DFT results

compound & system & functional & remark & result \\
\hline
free-standing HfO$_2$ slab (parent phase: tetragonal P42/nmc, orientation: (112), cation layers: 8) & indexed on a 3.6 × 3.6 × 5.2 Å cell, with 1 HF taken up on each face per 36 Å² cell & LDA on r2SCAN+rVV10 geometries & not checked against measurements; the bare film is only metastable; it may have no barrier to the lower form; only metastable & binding energy per adsorbed HF relative to the pristine film (negative for favorable binding) -3.052 eV \\
free-standing Hf$_{0.5}$Zr$_{0.5}$O$_2$ slab (parent phase: tetragonal P42/nmc, orientation: (100), cation layers: 8) & indexed on a 3.6 × 3.6 × 5.2 Å cell, Hf and Zr in alternate planes, with 1 × (O replaced by 2 F) on each face per 37 Å² cell & HSE06 on r2SCAN+rVV10 geometries & not checked against measurements; the bare film is only metastable; it may have no barrier to the lower form; only metastable & ΔE$_{rxn}$ per O exchanged for 2 F (clean-slab reference, HF consumed, H$_2$O formed, negative if favored) -3.097 eV; ionisation potential shift relative to the clean slab (measured from the bulk valence band maximum, averaged over the two faces) 1.22 eV \\
a free-standing (111) film of 5 cation layers cut from cubic (Fm-3m) ZrO2 & with 2 H2O taken up on each face per 45 Å² cell & r2SCAN+rVV10 & this method missed its lab check; the film left that phase as it relaxed, and what it became depends on the search; the bare film was held to its symmetry & binding energy per adsorbed H$_2$O relative to the pristine film (negative for favorable binding) -1.620 eV \\